## cotunnite-type CaF$_{2}$
an optimally tuned hybrid results
calculated band gap: 13.1 eV
experimental value: CaF2 (fluorite, Fm-3m): band gap = 12.0 eV

## zinc-blende CdS
DFT-HSE06 results
calculated band gap: 2.1 eV
experimental value: band gap = 2.42 eV (sphalerite, 298 K)

## SrS$_{3}$ (space group Aea2, #41)
DFT-HSE06 results
calculated band gap: 2.1 eV

## zinc-blende BeTe, start: r²SCAN
GW (G₀W₀@r2SCAN) results
calculated band gap: 3.3 eV
experimental value: band gap = 2.8 eV (zinc blende, 300 K, indirect, optical reflection)